First-principles data

formula, space group, case, method, remark, result
"initially bare Mo(110), after adsorbing 4.8 Br per nm²", -, 0.84 nm² cell, r2SCAN+rVV10, this method missed its lab check on level shifts, work function 4.42 eV; change in work function from the unmodified surface -0.24 eV
organosilicate glass (SiCOH) with CH2 as a quarter of its bridges (modelled as Si32C16O48H32), -, "reaction Si-O + NH3 → Si-NH2 + H-O of one molecule with one Si-O bond, at one 1.62 Å bond picked for a low transition state, with the attacked Si bonded to 4 O, and the leaving O to 2 Si at an angle of 135° to the bond, before the molecule comes", r2SCAN+rVV10, the glass is a bond-switching model, Bader charge of the attacked Si 3.27 e; Bader charge of the leaving O -1.64 e
amorphous In-Ga-Zn-O (In:Ga:Zn = 1:1:2), -, "Zn atom (bonded to 4 O; to 5 O without the defect; 3.99 Å from the defect) at an O vacancy holding one H (charge -1; as H on metal; the missing O was bonded to 2 In and 2 Zn; nearest metals Zn at 1.6 Å, In at 1.9 Å, Zn at 2.3 Å, In at 2.8 Å and Zn at 3.5 Å)", LAK on r2SCAN geometries, "such values missed their lab check; a learned potential made the glass; metals trap two of the electrons, and in HSE06 such forms are almost never as stable as charge +1; the sign means little, as η is near 1", quadrupole coupling C_Q of ⁶⁷Zn 11.4 MHz
neon–antimony neutral-atom pair in isolation, -, lowest-lying electronic state obtained, scalar-relativistic r2SCAN, -, highest occupied orbital energy (0.2 Å apart) -2.51 eV; highest occupied orbital energy (0.25 Å apart) -2.69 eV; highest occupied orbital energy (0.3 Å apart) -3.46 eV; highest occupied orbital energy (0.35 Å apart) -5.20 eV; highest occupied orbital energy (0.4 Å apart) -5.70 eV; highest occupied orbital energy (0.45 Å apart) -5.19 eV
glassy Nb₂O₅, -, "reaction Nb-O + H2O → Nb-OH + H-O of one molecule with one Nb-O bond, lowest value found among bonds of this type", r2SCAN+rVV10, this method missed its lab check on reaction energies; a learned potential made the glass; the search is unsure in glasses with a metal; the attacked bond doesn't fully break, "reaction energy (from the free gas and the empty glass, negative if favourable) -1.40 eV"
cubic carbon (C), Fd3̄m, "oxygen at an interstitial site, uncharged defects, concentration 1×10^20 cm^-3", HSE06 (partly with r2SCAN force constants) + T-matrix and Boltzmann transport, "the same calculation in r2SCAN missed its lab check; from a small supercell, whose images affect the defect strongly", mean phonon-defect scattering rate from the force-constant change alone (4 THz) 0.069 ns⁻¹; mean phonon-defect scattering rate from the force-constant change alone (6 THz) 0.56 ns⁻¹; mean phonon-defect scattering rate from the force-constant change alone (8 THz) 5.0 ns⁻¹; mean phonon-defect scattering rate from the force-constant change alone (12 THz) 75 ns⁻¹; mean phonon-defect scattering rate from the force-constant change alone (16 THz) 56 ns⁻¹; mean phonon-defect scattering rate from the force-constant change alone (24 THz) 76 ns⁻¹
oxygen–silver neutral-atom pair in isolation, -, "pair potential normalized to the Coulomb repulsion of the bare nuclei, lowest electronic state obtained", scalar-relativistic r2SCAN, not checked against measurements, screening function (0.2 Å apart) 0.263; screening function (0.25 Å apart) 0.204; screening function (0.3 Å apart) 0.160; screening function (0.35 Å apart) 0.128; screening function (0.4 Å apart) 0.104; screening function (0.45 Å apart) 0.0858
gaseous RuF3(OH), -, name: trifluoro(hydroxo)ruthenium, CCSD(T)//ωB97X-D3(BJ), not checked against measurements, anion vertical detachment energy 4.19 eV